Simulation summary

At the HSE06 on r2SCAN geometries level, an In atom (bonded to 6 O; 3.48 Å from the defect) at an O vacancy (charge 0; the missing O was bonded to 1 In and 2 Zn; nearest metals Zn at 1.7 Å, In at 1.8 Å, Zn at 2.4 Å, In at 3.5 Å and In at 3.5 Å) in amorphous ternary oxide containing indium and zinc in a mole ratio of 2 to 1 (remark: such values missed their lab check, which had only other elements; a learned potential made the glass; includes a lasting rearrangement of the glass) shows a ¹¹⁵In NQCC (C_Q) of -172 MHz.
At the r2SCAN+rVV10 level, polar orthorhombic (Pca21) ZrO2 with Ge on 3.12% of the cation sites and Ce on 3.12% of the cation sites (mechanically free, single Zr30GeCeO64 SQS, monodomain, long axis as 1, polarization as 3, sign of P taken from the fluorite reference) (remark: not checked against measurements) shows a stiffness tensor element c44 of 82 GPa, a stiffness tensor element c55 of 78 GPa and a stiffness tensor element c66 of 113 GPa.
At the r2SCAN on HSE06 geometries level, the complex formed by Ge substituting for La and Ge substituting for La (Ge_{La}–Ge_{La}) in hexagonal lanthanum sesquioxide (charge +1, spin 1/2, about C1 symmetry, nucleus: La with 7 O at 2.34 to 2.76 Å, 3.44 Å from the atom with the most spin, mean of 2 alike) (remark: this charge is never the stable one; the isotropic part lacks core polarization) shows an A_iso(¹³⁹La) of 18.6 MHz and a b(¹³⁹La) (A∥ = a_iso + 2b) of 2.04 MHz.
According to DFT-r2SCAN, C on S's site next to Re on Mo's site in 2H-MoS2 in P63/mmc (2H polytype, at the measured lattice, charge 0, Cs symmetry, local vibrational mode: the highest of 3) has a harmonic vibrational frequency of 601 cm^-1 and an ω_harm (¹²C → ¹³C at the defect's C) of 579 cm^-1.